DFT results

GaP (gallium phosphide), Si_Ga–V_Ga complex, charge 0, spin 1, about Cs symmetry, nucleus: P with 3 Ga at 2.33 to 2.35 Å, 3.59 Å from the atom with the most spin | PBEsol on HSE06 geometries (remark: the isotropic part lacks core polarization; in a test radical the isotropic part was over 25% off the all-electron value) | isotropic component of the phosphorus-31 hyperfine tensor: 138 MHz | b(³¹P) (A∥ = a + 2b): 20.4 MHz
InP (indium phosphide), N_P–O_P complex, charge 0, spin 1/2, about Cs symmetry, nucleus: P with 4 In at 2.56 Å, 6.55 Å from the atom with the most spin, mean of 2 alike | DD-PBE0 on HSE06 geometries (remark: the isotropic part lacks core polarization) | isotropic component of the phosphorus-31 hyperfine tensor: 36.2 MHz | b(³¹P) (A∥ = a + 2b): 3.80 MHz
alpha-quartz SiO2 in P3221, P on Si's site next to S on O's site, charge 0, spin 1/2, about C1 symmetry, nucleus: P with 3 O at 1.59 to 1.63 Å and 1 S at 2.23 Å, part of the defect and with the most spin | PBEsol on HSE06 geometries (remark: this charge is never the stable one; the isotropic part lacks core polarization; in a test radical the isotropic part was over 25% off the all-electron value) | isotropic component of the phosphorus-31 hyperfine tensor: 2675 MHz | b(³¹P) (A∥ = a + 2b): 95.5 MHz
β-Si₃N₄, Mg_Si–P_Si complex, charge 0, spin 1/2, about C1 symmetry, nucleus: P with 4 N at 1.57 to 1.69 Å, part of the defect, 3.56 Å from the atom with the most spin | r2SCAN on HSE06 geometries (remark: the isotropic part lacks core polarization) | isotropic component of the phosphorus-31 hyperfine tensor: -5.46 MHz | b(³¹P) (A∥ = a + 2b): 0.86 MHz
GaN (gallium nitride), Mn_Ga–P_N complex, charge +2, spin 1, about C3v symmetry, nucleus: P with 1 Mn at 2.16 Å and 3 Ga at 2.27 Å, part of the defect, 2.16 Å from the atom with the most spin | r2SCAN on HSE06 geometries (remark: the isotropic part lacks core polarization) | isotropic component of the phosphorus-31 hyperfine tensor: -33.7 MHz | b(³¹P) (A∥ = a + 2b): -14.0 MHz